Compound & Case & Method & Remark & Result \\
\hline
TiO₂(001) (anatase, hydroxylated, terminal OH at 4.7 nm⁻²) & Ti atom (in Br2Ti; bonded to 2 Br, and to 2 O of the surface) of the adsorbed product of the step O-H* + O-TiBr3* → (O)2TiBr2* + HBr (earlier: TiBr4 binds at O-H and loses Br as HBr), at a coverage of 0.78/nm² & r2SCAN ΔSCF on r2SCAN+rVV10 geometries & its lab check passed, but had no case like this; the real surface's full reconstruction is left out; the product may have lower forms; less sure for a transition metal in a compound & core-level Ti 2p3/2 binding-energy shift (relative to the substrate's own line) -0.61 eV; initial-state part of the Ti 2p3/2 shift (relative to the substrate's own line) -0.83 eV; final-state (screening) part of the Ti 2p3/2 shift (relative to the substrate's own line) 0.22 eV \\
bare C54-phase TiSi₂(001) & surface Ti atom (bonded to 7 Si, and to N of the adsorbate; 0.2 Å above the adsorbate-free surface's top heavy atom) beside intact adsorbed ZrCp(NMe2)3, at a coverage of 0.64/nm² & PBEsol ΔSCF on r2SCAN+rVV10 geometries & its lab check passed, but had no case like this; the thin slab distorts; the surface is metastable, as it has a lower form; at best metastable, as a reacted form is lower & core-level Ti 2p3/2 binding-energy shift (relative to the substrate's own line) 0.72 eV \\